Computed values

## amorphous InGaZnO4 of low density (5.53 g/cm³), O atom (bonded to 1 In and 2 Ga at 1.80 to 2.17 Å), defect-free, quenched sample 3
r2SCAN results
remark: such values missed their lab check; a learned potential made the glass
NQCC C_Q for ¹⁷O: 4.36 MHz
electric-field-gradient (EFG) asymmetry η: 0.37